RuPd₃Ir₂Si₃ in Ima2 by r²SCAN -> mass per unit volume 11.65 g/cm^3, mean nearest-neighbour distance 2.406 Å, lattice constant a 7.451 Å, length of lattice vector b 10.79 Å, c 6.302 Å
Nb₄Ni₃ in P6/mmm, keeping the Nb₄Au₃ lattice by PET-OMat-S (machine-learned potential) -> elastic constant C44 48.95 GPa, Poisson's ratio (Hill) 0.259, speed of sound (longitudinal, polycrystalline) 4.783 km s⁻¹, speed of sound (shear waves, polycrystal) 2.728 km s⁻¹, Debye temperature (elastic) 343.2 K
SnInBiTe₄, two-dimensional crystal, uniaxial strain ε_xx = +2%, x ∥ shortest lattice vector by GGA-PBEsol -> computed bandgap 0.21 eV
SnGe₂O₆ in P3̄1m by r²SCAN -> G_H 128.7 GPa, Young's modulus (Voigt–Reuss–Hill average) 325.8 GPa, elastic constant C11 425.4 GPa, elastic constant C12 166.9 GPa, elastic constant C13 146.3 GPa
Al₄SiGeS₁₀ in P1 by r²SCAN -> mass per unit volume 2.283 g/cm^3, mean nearest-neighbour distance 2.175 Å, lattice constant a 6.859 Å, length of lattice vector b 6.964 Å, c 9.756 Å, average distance from the Al site to its 4 nearest neighbors 2.275 Å
MoNi2Zn in P4/mmm by WC (remark: doubtful: it includes the strain energy of another functional's geometry) -> ΔE_f -0.17 eV per atom
NaScTe₂ in R3̄m by HSE06 (remark: without LO-TO splitting) -> maximum zone-center phonon frequency (no LO-TO splitting) 255 cm⁻¹
SrAu₂GaAl in I4̄m2 by MACE-MPA-0 (machine-learned potential) (remark: without LO-TO splitting) -> maximum zone-center phonon frequency (no LO-TO splitting) 229 cm⁻¹
Ga₂AlB₂N₅ in Imm2, +5.4% [010]/[001] shear strain by TM -> strong-absorption onset (α = 10 μm⁻¹) 4.431 eV, reflectivity at 589 nm 16.84 %, RI at 589 nm 2.392, absorption index k at 589 nm 0.000, RI at 193 nm 2.994, absorption index k at 193 nm 0.785
CuOCl in Pna2₁ by r2SCAN+D3(BJ) -> ΔE_f -0.49 eV per atom
In₃NiAl₃Ge₂ in P6̄2m by HSE06 -> ΔE_f -0.05 eV per atom
cesium iodate in R3m, ε_biax = -2.4% in the (0001) plane, all other strains zero by mBJ -> orientationally averaged effective hole mass (harmonic average) 0.922 m_e
KBi₂ in Fd3̄m by LDA -> bulk modulus K 39 GPa
C₃H₁₂AlN in R3m by MVS (remark: doubtful) -> orientationally averaged effective hole mass (harmonic average) 3.575 m_e
Sn₆H₁₆O₄P₂ in P1̄, ε_biax = +1.5% in the (100) plane, all other strains zero by HSE06+D3 -> mean nearest-neighbour distance 1.557 Å, shortest bond length from Sn to its first coordination sphere 1.698 Å, maximum first-shell Sn–neighbour separation r_max 1.714 Å
CaMgAuSi2 in I-4m2, on the lattice of SrMgAuSi2 by r²SCAN -> elastic constant C33 144.4 GPa, elastic constant C44 47.46 GPa, Poisson's ratio (Hill) 0.228, speed of sound (longitudinal, polycrystalline) 4.756 km s⁻¹, speed of sound (shear waves, polycrystal) 2.824 km s⁻¹, Debye temperature (elastic) 340.5 K
PdCN2 in P63/mmc by PBEsol+SOC (remark: doubtful: a missing or small moment may come from starting with too little spin, or none) -> electronic DOS in a window of about ±0.4 eV centered on the Fermi energy 0.329 states/eV per atom
GST124 in R3m, +1.2% [112̄0] uniaxial strain by rev-vdW-DF2 -> mean transverse strain ε_trans -0.352 %
α-oxygen in C2/m, +2% [010] uniaxial strain, lateral dimensions fixed by BEEF-vdW (remark: doubtful: a reported test of magnetic order or of stability may not show what is said of it) -> magnetic moment per atom 1.00 μB/atom
Cr8Ni in I4/mmm by MACE-MPA-0 (machine-learned potential) -> lowest zone-center optical phonon frequency (negative if imaginary) 126.7 cm⁻¹
Zr6CSb in R-3 by HISS -> elastic constant C33 221.6 GPa, elastic constant C44 64.95 GPa, Poisson's ratio (Hill) 0.270, speed of sound (longitudinal, polycrystalline) 5.589 km s⁻¹, speed of sound (shear waves, polycrystal) 3.138 km s⁻¹, Debye temperature (elastic) 377.8 K
ScHf2VC4 in P2/m, -1.5% biaxial strain in the (010) plane by r²SCAN (remark: doubtful) -> total energy per atom referenced to zero strain 9.017 meV atom⁻¹
barium dititanate in C2/m, at 4 GPa by r²SCAN -> maximum first-shell O–neighbour separation r_max 2.143 Å, volumetric strain -2.752 %
RuBi2AlO6 in R-3 by GGA-PBEsol -> computed bandgap 0.00 eV